{"formula": "tetragonal spinel CoV2O4", "case": "species: O2", "xc": "r2SCAN+U", "negative of the reaction energy for O2 uptake [eV per molecule]": 4.02, "gravimetric O2 uptake in the first step [%]": 6.3}
{"formula": "wurtzite indium nitride", "xc": "r²SCAN", "negative of the reaction energy for O2 uptake [eV per molecule]": 5.92, "gravimetric O2 uptake in the first step [%]": 18.6}
{"formula": "antiperovskite Sr3SbN", "sg": "#221", "xc": "r²SCAN", "negative of the reaction energy for O2 uptake [eV per molecule]": 9.21, "gravimetric O2 uptake in the first step [%]": 4.0}
{"formula": "PbBi2Se4", "sg": "#166", "xc": "r2SCAN+rVV10", "negative of the reaction energy for O2 uptake [eV per molecule]": 3.39, "gravimetric O2 uptake in the first step [%]": 3.4}
{"formula": "ordered Hg0.5Cd0.5Se", "sg": "#154", "xc": "r2SCAN+rVV10", "remark": "the crystal is unstable", "negative of the reaction energy for O2 uptake [eV per molecule]": 3.01}
{"formula": "TlCuTe4", "sg": "#19", "xc": "r2SCAN+rVV10", "remark": "the crystal is unstable", "negative of the reaction energy for O2 uptake [eV per molecule]": 3.68}
{"formula": "BaCd2P2", "sg": "P-3m1", "xc": "r²SCAN", "negative of the reaction energy for O2 uptake [eV per molecule]": 7.78, "gravimetric O2 uptake in the first step [%]": 10.1}
{"formula": "Tl3Cu3Nb2S8", "sg": "#5", "xc": "r2SCAN+rVV10", "negative of the reaction energy for O2 uptake [eV per molecule]": 5.03, "gravimetric O2 uptake in the first step [%]": 4.2}
{"formula": "CsLaZnTe3", "sg": "#63", "xc": "r²SCAN", "negative of the reaction energy for O2 uptake [eV per molecule]": 6.97, "gravimetric O2 uptake in the first step [%]": 1.5}
{"formula": "stibnite Sb2S3", "sg": "Pnma", "xc": "r2SCAN+rVV10", "negative of the reaction energy for O2 uptake [eV per molecule]": 3.92, "gravimetric O2 uptake in the first step [%]": 23.5}
{"formula": "MgCuP", "sg": "#62", "xc": "r²SCAN", "negative of the reaction energy for O2 uptake [eV per molecule]": 9.41, "gravimetric O2 uptake in the first step [%]": 13.5}
{"formula": "KEr2CuSe4", "sg": "#63", "xc": "r²SCAN", "negative of the reaction energy for O2 uptake [eV per molecule]": 6.46, "gravimetric O2 uptake in the first step [%]": 2.1}